Computed values

CuCo3La2Ge4 in P-4m2 was studied in DFT-r2SCAN, where its bulk modulus equals 104 GPa. Within DFT-r2SCAN, RbDy(SO4)2 (rubidium dysprosium sulfate) in Pnna is found to have an elastic constant (C11) of 92.8 GPa, an elastic constant (C12) of 18.4 GPa, an elastic constant (C13) of 32.6 GPa, an elastic constant (C22) of 44.1 GPa, an elastic constant (C23) of 19.6 GPa and an elastic constant (C33) of 119 GPa.